DFT results

We ran r2SCAN on a neutral Hf-on-Ni antisite (site 3 of 3) in YHf2Ni9 (C2/m) (36-atom cell, from the pure elements) and found that its ΔEf is 0.96 eV.

When the (110) facet of tetragonal ZnTi₂Zr₃ (P4/mmm) (thickness t = 8.6 Å) is calculated with HSE06, the D(E) averaged from about 0.2 eV below to about 0.2 eV above EF is 0.999 states/eV per atom.

We ran HSE06 on the (101) surface of CaSc4Ga5 (P4/mmm) (9.9 Å film) and found that its D(E) averaged from about 0.2 eV below to about 0.2 eV above EF is 0.396 states/eV per atom.

When Li_Mo in rhombohedral Al₅Mo (R3̄c) (1-in-8 replacement) is calculated with PBEsol, the substitution energy E_sub is 1.96 eV.

When the (11-20) surface of MgHgI2 (R-3m) (12.3 Å film) is calculated with optPBE-vdW (remark: doubtful: it includes the strain energy of another functional's geometry), the surface energy is 0.19 J/m².

When monoclinic MgK₂GeS₄ (C2) is calculated with HSE06, the calculated smallest direct gap is 4.172 eV.

We ran r2SCAN on Au_Ni (6-fold site) in hexagonal AlNiZr (P6̄2m) (11.1% Au doping) and found that its cell parameter a is 6.878 angstrom, its cell parameter along the c axis is 3.552 angstrom, its mean dopant-site bond length (CN = 6) is 2.566 angstrom and its volumetric strain based on volume per atom is 2.155 %.

When monoclinic ZnCu₂GeTe₄ (C2) is calculated with HSE06, the calculated band gap is 0.49 eV.

We ran PBEsol on tetragonal Ga₃AgBa (I4mm) and found that its lowest q = 0 optical phonon frequency ν_opt (minus sign if imaginary) is 66.73 cm^-1.

When Sn substituting for Ta in TaPd2 (Immm) (1 in 9) is calculated with optB88-vdW, the D(E) averaged from about 0.4 eV below to about 0.4 eV above EF is 0.581 states/eV per atom.

When a (001) surface slab of AlCo₆Fe₅ (film thickness ~12 Å, {110}-oriented with respect to the parent cubic axes, Ni in place of the outermost Co) is calculated with PBEsol, the WF is 4.85 eV.

When the (100) facet of tetragonal NbNiGe₂ (P4/nmm) (thickness t = 11.0 Å) is calculated with HSE06 (remark: doubtful), the WF is 4.39 eV.

When CaPbGeO4 (Fdd2) is calculated with PBEsol, the Pb–neighbour distance averaged over the 6 closest atoms is 2.562 angstrom.

We ran HSE06 on Ni_Pd in cubic BiPdSe (P2₁3) (1-in-8 replacement) and found that its D(E) averaged from about 0.4 eV below to about 0.4 eV above EF is 0.343 states/eV per atom.

When tetragonal Ti₂PbSnO₆ (I4mm) is calculated with WC (remark: doubtful: it includes the strain energy of another functional's geometry), the formation enthalpy is -2.36 eV per atom.

We ran r2SCAN on the (010) surface of Sc2Pt2Ga3Al (Cm) (6.3 Å film) and found that its D(E) averaged from about 0.2 eV below to about 0.2 eV above EF is 0.645 states/eV per atom.

We ran LDA on the (100) facet of tetragonal Sn₂Pb₃SeTe₄ (I4/mmm) (thickness t = 8.9 Å) and found that its surface energy is 0.36 J/m².

We ran PBEsol on monoclinic AlCdCuS₃ (Cm) and found that its K0 is 78 GPa.

We ran r2SCAN on TiWCo8Al2 (P3m1) and found that its cell parameter a is 4.706 angstrom and its cell parameter along the c axis is 7.600 angstrom.

When a neutral Co vacancy in Ru2CoNiAl4 (P4/mmm) (32-atom cell) is calculated with LDA (remark: doubtful: the average over energy may be far from the value at the Fermi level itself, and can even change the other way), the D(E) averaged from about 0.4 eV below to about 0.4 eV above EF is 0.341 states/eV per atom.

We ran MS0 on the (001) surface of Bi2SSe2 (Pnma) (5.8 Å film) and found that its VBM depth below vacuum is 5.29 eV.

When the (110) facet of tetragonal Al₅Ir₄Ti (P4/mmm) (thickness t = 8.3 Å) is calculated with HSE06, the WF is 4.89 eV.

We ran r2SCAN on a neutral Au vacancy in MgAuF5 (P-1) (28-atom cell, from the pure elements) (remark: doubtful: it includes the strain energy of another functional's geometry) and found that its ΔEf is 6.58 eV.

When Mg substituting for Sr (6-fold site) in Sr3SiO5 (P4/ncc) (1 in 12) is calculated with MS-PBEl (remark: doubtful: it includes the strain energy of another functional's geometry), the substitution energy E_sub is 1.26 eV.

We ran HSE06 on the (010) surface of W2MoVO8 (Cmmm) (3.4 Å film) and found that its largest on-site spin moment is 2.049 μB.

When Cd_Na in orthorhombic GaNaCl₄ (P2₁2₁2₁) (1-in-4 replacement) is calculated with AM05 (remark: doubtful: it includes the strain energy of another functional's geometry), the substitution energy E_sub is 3.38 eV.

We ran PBEsol on the (100) facet of tetragonal BiSn₂Ga₂ (P4/mbm) (thickness t = 8.5 Å) (remark: doubtful) and found that its D(E) averaged from about 0.2 eV below to about 0.2 eV above EF is 0.417 states/eV per atom.

When the (110) facet of tetragonal Zn₃Zr₂Hf (P4/mmm) (thickness t = 11.6 Å) is calculated with HSE06 (remark: doubtful: it includes the strain energy of another functional's geometry), the surface energy is 1.92 J/m².

When monoclinic Cs₄HClBr₂ (P2/m) is calculated with r2SCAN, the calculated largest energy gap near the Fermi level is 3.691 eV and the calculated E_gap (HOMO-LUMO) is 3.691 eV.

We ran OFR2 on Co_Pd (next to 3 Ag, 6 Pd and 5 Sc) in rhombohedral AgPd₄Sc₃ (R3̄m) (1-in-16 replacement) and found that its D(E) averaged from about 0.4 eV below to about 0.4 eV above EF is 0.609 states/eV per atom.

When neutral V_Zn (site 2 of 4) in monoclinic Zn₄Mg₃S₇ (Cm) (simulation box of 42 atoms) is calculated with r2SCAN, the average outward displacement of the defect's nearest neighbors is 0.020 angstrom and the largest atomic shift in the host crystal is 0.102 angstrom.

We ran PBEsol on the (001) surface of ScAgSe2 (P212121) (13.1 Å film) and found that its VBM depth below vacuum is 5.74 eV.